Calculated properties

At the r2SCAN meta-GGA level, langasite-type BNGS shows a total magnetic moment per atom of 0.00 μ_B/atom.

At the r²SCAN+rVV10 level, tetragonal GaMg2CuTe4 (space group I-42m, tetragonal) shows a total magnetic moment per atom of 0.00 μ_B/atom.

According to r2SCAN meta-GGA, trigonal Sn2Pd2Mg (space group P-3m1, trigonal) has a total magnetic moment per atom of 0.00 μ_B/atom.

At the DFT (PBEsol) level, MAX-phase GaTi2N shows a total magnetic moment per atom of 0.00 μ_B/atom.

According to r2SCAN meta-GGA, orthorhombic AlTlSiO4 (space group Pnma, orthorhombic) has a total magnetic moment per atom of 0.00 μ_B/atom.

According to r2SCAN meta-GGA, tetragonal Pd5Sc4La (space group P4/mmm, tetragonal) has a total magnetic moment per atom of 0.00 μ_B/atom.

At the r²SCAN+rVV10 level, orthorhombic AlBa2LiSi2 (space group Ibam, orthorhombic) shows a total magnetic moment per atom of 0.00 μ_B/atom.

At the r²SCAN+U level, ilmenite zinc metastannate shows a total magnetic moment per atom of 0.00 μ_B/atom.

At the r²SCAN+U+rVV10 level, triclinic copper monofluorophosphate (space group P-1, triclinic) shows a total magnetic moment per atom of 0.00 μ_B/atom.

According to r2SCAN meta-GGA, Mg4GeSi (space group R-3m) has a total magnetic moment per atom of 0.00 μ_B/atom.

At the r2SCAN meta-GGA level, Hf6Sn2O (space group P4/mnc) shows a total magnetic moment per atom of 0.00 μ_B/atom.

According to r²SCAN+rVV10, orthorhombic SnBaS3 (space group Pnma, orthorhombic) has a total magnetic moment per atom of 0.00 μ_B/atom.